Calculated properties

transition-state theory on rev-vdW-DF2//r2SCAN+rVV10 run on clean Si0.5Ge0.5(001)-2×1, strained to the lattice of Si (−2.0%), reaction GeH4(g) → GeH3* + H* (dissociative adsorption) at the two atoms of one dimer (bare Si and bare Si), 2.36 nm² cell (remark: r2SCAN+rVV10 missed its lab check on barriers; one random arrangement of the alloy) finished: lg(k/s⁻¹), adsorbed state → TS, at 800 °C = 9.9, lg(k/s⁻¹), adsorbed state → TS, at 1000 °C = 10.3
transition-state theory on ωB97M-V//r2SCAN+rVV10 run on Si(110)-H surface, reaction SiCl4(g) + H* → SiCl3* + HCl(g) (exchange with a surface group; the two bonds swap partners) at a surface Si atom, 1.25 nm² cell (remark: not checked against measurements; another reaction may be faster) finished: lg(k/s⁻¹), adsorbed state → TS, at 800 °C = -1.2, lg(k/s⁻¹), adsorbed state → TS, at 1000 °C = 1.0